Simulation summary

Formula & Case & Method & Remark & Result \\
\hline
Ag substituted at the Ti position in non-crystalline TiB2 & average over sites & RPBE on r²SCAN geometries & not checked against measurements; a learned potential made the glass; some hops differ from the host atom's; sites were chosen for an easy hop of the host's atom & defect-pair binding energy with a neighbouring V_Ti (positive: attractive, negative: repulsive) 0.17 eV; activation energy of the vacancy hop relative to that of Ti itself (difference in barriers minus vacancy binding) -1.21 eV \\
Zr substituted at the Ti position in non-crystalline TiSi & average over sites & PBEsol on r²SCAN geometries & not checked against measurements; a learned potential made the glass; sites were chosen for an easy hop of the host's atom & defect-pair binding energy with a neighbouring V_Ti (positive: attractive, negative: repulsive) 0.20 eV; jump barrier into an adjacent titanium vacancy 1.04 eV; activation energy of the vacancy hop relative to that of Ti itself (difference in barriers minus vacancy binding) -0.14 eV \\